First-principles data

rev-vdW-DF2 predicts that SiH<sub>3</sub>SiH<sub>2</sub> adsorbed on (112)-oriented, Si-terminated tetragonal MoSi<sub>2</sub> after prior adsorption of 19.4 Mo atoms/nm² (surface cell area 1.24 nm²) (remark: this method missed its lab check on clean surfaces; a pose with a barely broken bond is lower; an adsorbed state may be short-lived) has a formation energy (against SiH4(g) and H2(g)) of -3.41 eV and a change in adsorption energy from the clean surface (positive if weaker) of -2.50 eV.

ωB97M-V//PBE0-D3(BJ) predicts that the gas-phase reaction Cr(triaz)3 → Cr(triaz)2 + triaz (triaz: 1,3-diisopropyltriazenido) (remark: not checked against measurements) has a bond dissociation enthalpy at 298 K of 284.7 kJ/mol, a Gibbs energy of reaction at 298 K and 1 bar of 211 kJ/mol, a Gibbs energy of reaction at 500 K and 1 bar of 160 kJ/mol and a Gibbs energy of reaction at 700 K and 1 bar of 109 kJ/mol.

r2SCAN+rVV10 gives a surface O atom (bonded to Zn and Ga, and to Al of the adsorbate; 0.6 Å below the adsorbate-free surface's top heavy atom) beside the adsorbed product of the step O-AlMe(OiPr)* + H2O → O-Al(OH)(OiPr)* + CH4 (earlier: AlMe2(OiPr) monomer binds at O-H and loses Me as CH4) on amorphous InGaZnO4 with 6.9 OH per nm² (coverage 0.86 per nm²) (remark: one small patch, and a learned potential made the glass; the surface is metastable, as it has a lower form; the product may have lower forms) a bond length O-Zn of 1.88 Å, a bond length O-Ga of 1.97 Å and a bond length O-Al (to the adsorbate) of 1.75 Å.

transition-state theory on HSE06-D3(BJ)//r2SCAN+rVV10 predicts that the reaction O-H* + WF6 → O-WF5* + HF on Cu2O(100) with 5.6 bridging OH per nm² (a model of copper's native oxide) (1.43 nm² cell, gas at 10 Pa) (remark: r2SCAN+rVV10 missed its lab check on sticking probabilities) has a Arrhenius activation energy of the reaction from the adsorbed state (250 °C) of 0.66 eV, a log10 of the rate constant of the reaction from the adsorbed state in s⁻¹ (250 °C) of 6.6, a log10 of the reverse rate constant in s⁻¹ (250 °C) of -2.6 and a log10 of the reaction probability per collision (250 °C) of -4.9.

r2SCAN gives a Ga atom (bonded to 4 O; 3.26 Å from the defect) at interstitial H (charge -1; as a hydroxyl; nearest metals Ga at 2.6 Å, Zn at 2.7 Å, Ga at 3.1 Å, Ga at 3.2 Å and Ga at 3.3 Å) in Ga-Zn-O in the amorphous phase (Ga:Zn at. ratio 5:1) (remark: such values missed their lab check; a learned potential made the glass; metals trap two of the electrons, and in HSE06 such forms are almost never as stable as charge +1; includes a lasting rearrangement of the glass) a quadrupole coupling C_Q of ⁷¹Ga of 14.5 MHz and a field-gradient asymmetry η of 0.47.

ωB97X-D3(BJ) gives gaseous Ni(PF3) (name: (trifluorophosphine)nickel) a Hirshfeld charge on the Ni atom of 0.04 e and a Hirshfeld charge on the trifluorophosphine ligand of -0.04 e.

rev-vdW-DF2 predicts that Rh(CH<sub>2</sub>CHCH<sub>2</sub>)<sub>2</sub>(CH<sub>2</sub>CHCH) on Rh(211) has a net Bader charge on the adsorbate of -0.42 e, a work function change on adsorption (one adsorbate per 1.78 nm²) of -0.69 eV and a highest harmonic wavenumber of the adsorbate of 3116 cm-1.

LC-ωPBE-D3(BJ)/SMD//B3LYP-D4 gives the aqueous cleavage of the Si-Si bond of SiH2(SiH3)-SiH3 (a cluster model of silicon) by OH⁻ (3 further explicit waters, etchant at 1 mol/L, associative path) (remark: this method missed its lab check) a Gibbs energy of the reactant complex relative to the separated reactants (25 °C) of 32.4 kJ/mol, a Gibbs energy of the first transition state relative to the separated reactants (Si-O forms, 25 °C) of 55.7 kJ/mol, a Gibbs energy of the first intermediate relative to the separated reactants (adduct, 25 °C) of 45.4 kJ/mol, a Gibbs energy of the second transition state relative to the separated reactants (Si-Si breaks, 25 °C) of 72.1 kJ/mol, a Gibbs energy of the second intermediate relative to the separated reactants (with the bond broken and a new group on the center, 25 °C) of 57.9 kJ/mol and a Gibbs energy of the product complex relative to the separated reactants (25 °C) of -48.1 kJ/mol.

r2SCAN+rVV10 gives a 4-atom Ag cluster on Si(100)-(2×1), with one H on each dimer atom (remark: this method missed its lab check; reactions weren't searched for, so a lower one may exist) an energy of a form that breaks surface bonds, relative to the lowest intact form of -0.49 eV.

LAK on r2SCAN geometries predicts that an O atom (bonded to 1 Ga and 2 Zn; 3.44 Å from the defect) at an O vacancy holding one H (charge -1; as H on metal; the missing O was bonded to 4 Zn; nearest metals Zn at 1.6 Å, Zn at 1.8 Å, Zn at 1.9 Å, Zn at 2.1 Å and Zn at 2.9 Å) in Ga-Zn-O in the amorphous phase (Ga:Zn at. ratio 1:2) (remark: such values missed their lab check; a learned potential made the glass; it may ionize in a larger cell; metals trap two of the electrons, and in HSE06 such forms are almost never as stable as charge +1) has a quadrupole coupling C_Q of ¹⁷O of 3.70 MHz.

r2SCAN gives a substitutional Pt impurity at the Si site in zincblende Si<sub>0.5</sub>Ge<sub>0.5</sub> (space group F-43m) (atomically ordered alloy, net magnetization 2 μB/cell (q = 0), 1 μB/cell (q = -1)) (remark: the same atoms are lower as another defect; the spin is unsure; a lower electronic state was found; the carrier changes its orbital on the way; from an extrapolated curve; such barriers missed their lab check, and real ones can be far lower) a classical capture barrier from the configuration-coordinate curves (electron capture at charge 0) of 0.02 eV and a classical capture barrier from the configuration-coordinate curves (hole capture at charge -1) of 0.28 eV.

optB88-vdW//rev-vdW-DF2 predicts that cyclo[CCHCHCHCH]* ⟶ cyclo[CCCHCHCH]* + H* on Al<sub>3</sub>Ti(110) with Al termination (remark: not checked against measurements) has a reaction energy (each species adsorbed separately) of -0.07 eV.

RPBE-D3//r2SCAN+rVV10 predicts that Ta(NMe2)5 adsorbed on bare monoclinic HfO2(-111) (coverage 0.76 per nm², intact) (remark: not checked against measurements; partly dissociated, with a bond stretched by over 18%) has an adsorption energy (negative if bound) of -1.98 eV.

r2SCAN+rVV10 gives aniline adsorbed on H/Ru(0001) (θ = 1 ML, fcc hollows) (1.01 nm² supercell) a change in the cell's dipole moment on adsorption (positive if its positive end points outward) of 0.14 e Å, a change in work function on adsorption of -0.25 eV, a zero-point correction to the adsorption energy of 0.02 eV and a harmonic entropy of adsorption (250 °C, 1 bar) of -163 J/(mol K).

r2SCAN gives O replacing C in the Ti<sub>3</sub>AlC(001)/m-HfO<sub>2</sub>(001)/Ti<sub>3</sub>AlC(001) MIM stack (electrode site coordinated to 6 Ti, 2.1 Å in from interface 1, density per area 7.5×10¹³ cm⁻²) (remark: one site in one model; not checked against measurements) a formation energy at the electrode's Fermi level (against O2 molecules and graphite) of -3.51 eV.

HSE06 on r2SCAN geometries gives an O atom (bonded to 3 Ga; 3.97 Å from the defect) at an O vacancy holding two H (charge 0; as two H on metals; the missing O was bonded to 3 Ga; nearest metals Ga at 1.7 Å, Ga at 1.9 Å, Ga at 2.1 Å, Ga at 2.9 Å and Ga at 3.2 Å) in amorphous form of Ga<sub>2</sub>O<sub>3</sub> (remark: such values missed their lab check; a learned potential made the glass) a quadrupole coupling C_Q of ¹⁷O of 6.20 MHz.

HSE06 gives interstitial Cr in orthorhombic tantalum(V) nitride (μ<sub>i</sub> = μ<sub>i</sub>(pure element) for every species) (remark: a lower state may be missing; a hybrid suits this metal reservoir poorly; not checked against measurements) a formation energy with Fermi level in mid gap of -1.45 eV, a most stable charge with Fermi level in mid gap of 2 e, a formation energy with Fermi level at valence band top (charge +3) of -4.58 eV, a formation energy with Fermi level at valence band top (charge +2) of -3.72 eV and a formation energy with Fermi level at valence band top (charge +1) of -1.46 eV.

rev-vdW-DF2 predicts that Mo(CO)3 on the (110) surface of molybdenum has a shortest bond from adsorbate Mo to surface Mo of 2.57 Å, a shortest bond from adsorbate C to surface Mo of 2.03 Å, a shortest bond from adsorbate O to surface Mo of 2.09 Å, a longest Mo-C bond length within the adsorbate of 2.48 Å, a longest C-O bond length within the adsorbate of 1.34 Å and a Mo-O bond length within the adsorbate of 2.11 Å.

HSE06 predicts that Se-site Te in free-standing 1T-SnSe<sub>2</sub> single layer (remark: such sites, shapes and spins missed their lab check) has a net spin moment (charge +2) of 0.0 μB, a distance from the Te atom to its nearest neighbour, Se (charge +2) of 2.58 Å, a Bader charge of the Te atom (charge +2) of -0.05 e, a net spin moment (charge +1) of 1 μB, a distance from the Te atom to its nearest neighbour, Sn (charge +1) of 2.90 Å and a Bader charge of the Te atom (charge +1) of -0.31 e.

transition-state theory on HSE06-D3(BJ)//r2SCAN+rVV10 gives the reaction [C6H6N]* + Mo(NtBu)2(NMe2)2 → NMe2* + [C6H6N]Mo(NtBu)2(NMe2) (Mo(NtBu)2(NMe2)2 = bis(tert-butylimido)bis(dimethylamido)molybdenum) at a full inhibitor layer of aniline (bound by aniline + OH* → C6H6N* + H2O; 4.5 per nm²) on amorphous Al2O3 with 7.2 OH per nm² (1.11 nm² cell, gas at 10 Pa) (remark: not checked against measurements; a higher saddle may lie on the way; a surface atom is drawn up, over an unknown barrier; an inhibitor lifts off the surface, over an unknown barrier; crowded by its periodic images; from a constrained structure, not a true saddle; includes a rearrangement of the surface; one patch of a glass that a learned potential made; the slab has a lower form; the top may be a constrained point on the way into the layer; with estimated vibrations) a log10 of the net rate per site in s⁻¹, ignoring competing reactions (150 °C) of -40.3, a log10 of the net rate per site in s⁻¹, ignoring competing reactions (250 °C) of -32.1 and a log10 of the net rate per site in s⁻¹, ignoring competing reactions (350 °C) of -27.0.

r2SCAN+rVV10//rev-vdW-DF2 gives HCN on Si/Ti-terminated Ti<sub>5</sub>Si<sub>3</sub>(0001) (remark: the same calculation in rev-vdW-DF2 missed its lab check; run without spin, with rev-vdW-DF2's change with spin added; the program warned about an electronic state) an adsorption energy (negative if bound) of -4.42 eV and a formation energy (against CH4(g), NH3(g) and H2(g)) of -0.84 eV.

r2SCAN+rVV10 gives (1,5-cyclooctadiene)(ethylcyclopentadienyl)iridium adsorbed on Ir(111), with a quarter layer of O in fcc hollows (2×2) (coverage 0.98 × 10¹⁴ cm⁻², molecular state) a shortest bond from adsorbate C to surface Ir of 2.12 Å, a largest change in C-H bond length on adsorption of 0.110 Å, a largest change in Ir-C bond length on adsorption of 0.066 Å and a largest change in C-C bond length on adsorption of 0.049 Å.

LDA on r2SCAN+rVV10 geometries predicts that free-standing wz-AlN(11-20) (bulk space group P6_3mc, thickness of 5 cation layers) (no adsorbates) (remark: not checked against measurements) has a surface energy (mean of both faces) of 2.59 J/m2, an energy relative to the bulk wurtzite (P63mc) phase of 862.1 meV per cation and a magnitude of the difference between its faces' vacuum levels of 0.00 eV.

B2GP-PLYP-D3(BJ)//ωB97X-D3(BJ) gives the gas-phase dissociative electron attachment e⁻ + Mo(NCMe) → Mo⁻ + MeCN (NCMe: acetonitrile) (remark: not checked against measurements) a thermochemical threshold energy at 0 K of 0.16 eV.